Crystal & Case & Method & Remark & Work of separation (each face keeping its interfacial atoms) [J/m²] \\
\hline
coincidence interface of Ir(111) with N-terminated WC-type TaN(0001) & matched at 16:13 surface cells, rotated by 13.9°, TaN strained by 2.7% and 2.7% & r2SCAN+rVV10 & the same calculation in r2SCAN missed its lab check; an idealized interface; the parted face is only metastable & 3.68 \\